According to rev-vdW-DF2, the reaction Co(Me-amd)* → Co* + Me-amd* on Co(0001) (Me-amd: N,N'-dimethylacetamidinate) (remark: the saddle has no imaginary mode on a rigid slab) has a Co-N separation at the saddle point for the dissociating bond of 2.85 Å, a net Bader charge on the adsorbate in the activated complex of -0.40 e and a ZPVE correction to the forward barrier height of -0.02 eV.